Computed values

* polar orthorhombic zirconia, point defect Hf_Zr, best-case growth conditions for incorporation, μ_Hf = -0.68 eV and μ_Zr = -0.46 eV with the elemental standard states as zero: r2SCAN with HSE06 band edges (remark: not checked against measurements) formation energy with Fermi level at valence band top (charge +2) -1.11 eV, formation energy with Fermi level at valence band top (charge 0) 0.07 eV, formation energy with Fermi level in mid gap 0.07 eV
* hydrogenated a-SiCN containing 39 atom % H (Si36N22C28H54 supercell), one NH3 molecule, min.-energy site, 1 cell, d(center–nearest atom) = 2.35 Å in pristine glass, min. contact d(N···H) = 2.24 Å: rev-vdW-DF2 on r2SCAN+rVV10 geometries (remark: not checked against measurements; the glass is a bond-switching model) solution energy (from the free gas, negative if bound) -0.45 eV
* zinc-blende SiGe, point defect Mn_i, chemically ordered alloy, most stable configuration at every charge state: HSE06 (remark: not checked against measurements) lowest principal value of the elastic dipole (positive if it expands the crystal) (charge +1, Fermi level at the valence band top) 4.1 eV, middle principal value of the elastic dipole (positive if it expands the crystal) (charge +1, Fermi level at the valence band top) 5.6 eV, highest principal value of the elastic dipole (positive if it expands the crystal) (charge +1, Fermi level at the valence band top) 5.6 eV
* CH3C(C)C(CH3)CO* + O* → CH2C(C)C(CH3)CO* + OH* on Ru(10-15): harmonic transition-state theory on rev-vdW-DF2 (remark: this method missed its lab check on barriers) log10 of the forward rate constant in s⁻¹ (200 °C, per site at unit coverages) 1.1, log10 of the forward rate constant in s⁻¹ (300 °C, per site at unit coverages) 3.1, log10 of the forward rate constant in s⁻¹ (400 °C, per site at unit coverages) 4.5, log10 of the backward rate constant in s⁻¹ (300 °C, per site at unit coverages) 1.8
* free pair of neutral tungsten and iridium atoms, lowest state found, positive when the dipole vector (− to +) points toward Ir: scalar-relativistic r2SCAN dipole moment (1 Å apart) -1.70 D, dipole moment (1.1 Å apart) -2.35 D, dipole moment (1.2 Å apart) -1.30 D, dipole moment (1.3 Å apart) -0.82 D, dipole moment (1.4 Å apart) -0.78 D, dipole moment (1.5 Å apart) -0.82 D
* low-density a-InGaZnO4 model with ρ = 5.24 g·cm⁻³, O atom (neighbours Ga at 1.89 Å (which has 4 O), Zn at 1.89 Å (2 O), Zn at 1.97 Å (4 O); 3.33 Å from the defect) at an O vacancy (charge +1; the missing O was bonded to 2 In and 1 Zn; nearest metals Zn at 1.9 Å, In at 2.3 Å, In at 2.5 Å, Ga at 3.1 Å and Ga at 3.8 Å): LAK on r2SCAN geometries (remark: a learned potential made the glass; this form is never the stable one in HSE06) net s spin on the atom (in its PAW sphere) 0.006 electrons, net p spin on the atom (in its PAW sphere) 0.047 electrons
* trilayer MoSe2/MoSe2/WSe2 (AbA/CaC/AbA, bottom layer first), atomic planes listed from the bottom, A/B/C for anions, layers strained to share one in-plane unit cell: r2SCAN+rVV10 (remark: not checked against measurements) share of the conduction band minimum on layer 2 from the bottom 60 %, share of the conduction band minimum on layer 3 from the bottom 8 %
* aqueous reaction with reactants HF and Si(SiH3)(OSiH3)3 and products SiF(OSiH3)3 and SiH4, 1 mol dm⁻³ in pure water, undissociated forms, no explicit solvent: ωB97M-V/SMD//B3LYP-D4 (remark: checked against only a few measurements; the continuum hydrates HF too weakly) Gibbs energy of reaction at 25 °C -157.4 kJ/mol, electronic energy of reaction -151.4 kJ/mol
* reactant complex of the gas-phase reaction Mo(cyclo[CH2CHCHCHCHCHCH])(CO)2 + SiH(OSiH3)3 → MoH(cyclo[CH2CHCHCHCHCHCH])(Si(OSiH3)3)(CO)2, singlet; second reactant: a molecular model of a hydride; surface modeled: silica: r2SCAN-D4//ωB97X-D3(BJ) (remark: not checked against measurements) enthalpy at 298 K relative to the separated reactants -81.6 kJ/mol
* a-InGaZnO (In:Ga:Zn = 1:3:6), O atom (bonded to 1 In, 1 Ga and 2 Zn at 1.92 to 2.22 Å), defect-free, melt-quenched sample 4: HSE06 on r2SCAN geometries (remark: such values missed their lab check; a learned potential made the glass) quadrupole coupling C_Q of ¹⁷O -2.54 MHz
* the reaction Al(CH3)3* + TaBr5* → Al(CH3)3Br* + TaBr4* on Al-terminated Al3Ta(110): harmonic transition-state theory on r2SCAN+rVV10//rev-vdW-DF2 (remark: the same calculation in rev-vdW-DF2 missed its lab check on barriers; close to its periodic image, so may depend on the cell's size; only an estimate, as no saddle converged; further bonds break past the saddle) log10 of the forward rate constant in s⁻¹ (200 °C, per site at unit coverages) 3.7, log10 of the forward rate constant in s⁻¹ (300 °C, per site at unit coverages) 5.1, log10 of the forward rate constant in s⁻¹ (400 °C, per site at unit coverages) 6.2, log10 of the backward rate constant in s⁻¹ (300 °C, per site at unit coverages) 0.2
* CHCHCHCHCHCC* + O* → CCHCHCHCHCC* + OH* on Mo(110): harmonic transition-state theory on r2SCAN+rVV10//rev-vdW-DF2 (remark: the same calculation in rev-vdW-DF2 missed its lab check on barriers) log10 of the forward rate constant in s⁻¹ (200 °C, per site at unit coverages) -3.0, log10 of the forward rate constant in s⁻¹ (300 °C, per site at unit coverages) -0.2, log10 of the forward rate constant in s⁻¹ (400 °C, per site at unit coverages) 1.7, log10 of the backward rate constant in s⁻¹ (300 °C, per site at unit coverages) 6.7
* a-InGaZnO (In:Ga:Zn = 10:1:1), In atom (neighbours O at 2.06, 2.12, 2.21, 2.24, 2.24 and 2.63 Å; nearest metal In at 3.23 Å; 2.68 Å from the defect) at interstitial H (charge +1; as a hydroxyl; nearest metals In at 2.7 Å, In at 2.7 Å, In at 2.8 Å, In at 2.8 Å and In at 2.9 Å): r2SCAN (remark: not checked against measurements; a learned potential made the glass; without the cell's charged background, about 0.2 eV higher per unit of positive charge; with the core hole its sign may differ) initial-state In 1s binding-energy shift (relative to its element's mean in the defect-free film) 0.38 eV, initial-state In 1s binding-energy shift (relative to the same atom without the defect) 0.35 eV
* interstitial Sr in OSG (SiCOH) (a quarter of bridging linkages CH2), defect charge +2, ensemble average over cells: PBEsol on r2SCAN geometries (remark: not checked against measurements; the glass is a bond-switching model) barrier to migrate 10 Å from its lowest site 1.47 eV
* a-SiO2 with an OH site density of 4.1 sites/nm², reaction [C3H8Si]H* + RuO4 → [C3H8Si]ORuO2(OH)* at a full inhibitor layer of (dimethylamino)trimethylsilane (bound by SiMe3(NMe2) + H* → SiC3H9* + C2H7N; 2.8 per nm²), 1.45 nm² supercell, gas pressure 10 Pa: transition-state theory on optB88-vdW//r2SCAN+rVV10 (remark: not checked against measurements; an unconfirmed saddle; one patch of a glass that a learned potential made; the slab has a lower form; with estimated vibrations) Arrhenius activation energy of the reaction from the adsorbed state (250 °C) 1.10 eV, log10 of the rate constant of the reaction from the adsorbed state in s⁻¹ (250 °C) 1.3, log10 of the reverse rate constant in s⁻¹ (250 °C) 0.3, log10 of the forward rate per site in s⁻¹, ignoring the reverse reaction (250 °C) -6.8
* Σ19 (532)[-111] symmetric tilt grain boundary in rock-salt MgO: r2SCAN shortest Mg-Mg distance 2.52 Å, shortest Mg-O distance 1.96 Å, shortest O-O distance 2.52 Å